compound; space group; functional; Young's modulus E [GPa]
Ag4Hg4V3O12(AsO4); #5; DFT (r2SCAN); 35
Mg2Ni2Ta2O9; #60; r²SCAN+U; 213
Ba8Sr8Ca7GdMo8O47N; #1; DFT (r2SCAN); 151
Li3In17N18; #6; DFT (r2SCAN); 147
Li3As4O12; #2; r²SCAN+rVV10; 135
CsY3Ru8Ge4Si2As2; #123; DFT (r2SCAN); 128
Hf2ZrO6; #14; DFT (r2SCAN); 256
Cs2Ba4Ag2Au21; #12; r²SCAN+rVV10; 42
Pr6Dy9H4O15F11; #8; DFT (r2SCAN); 167
VCoP; #62; DFT (r2SCAN); 353
MnAl2; #139; DFT (r2SCAN); 147
Cu6P2Se5S3; #6; DFT (r2SCAN); 90
Pt10As3Te17; #2; DFT (r2SCAN); 72
CuIn2Al2F15; #2; r²SCAN+rVV10; 97
Cu5AuGe5BO18; #1; r²SCAN+U; 73
Ir6Pt2B8IBr2; #2; DFT (r2SCAN); 59